Computed values

## PtGeSb in P21/c, (0 1 0) slab, film 9.7 angstroms in thickness
hybrid DFT (HSE06) results
theoretical band gap: 0.00 eV

## Na2Li2ZrS2O2 in C2/m
MACE-MPA-0+D3(BJ) (machine-learned potential) results
shear modulus (Hill average): 32.57 GPa
Young's modulus (Hill average): 82.84 GPa
highest zone-centre vibration of the computed cell: 520.5 cm⁻¹
Poisson's ratio (Hill average): 0.272
longitudinal speed of sound in a polycrystal: 5.734 km/s
transverse speed of sound in a polycrystal: 3.211 km/s

## Ca3Pd in Pnma
optPBE-vdW results
density of states within about 0.4 eV of the Fermi level: 0.684 states/eV per atom

## Au3Cu2 in I4/mmm
EAM (force field) results
remark: without LO-TO splitting
top optical phonon: 211 cm⁻¹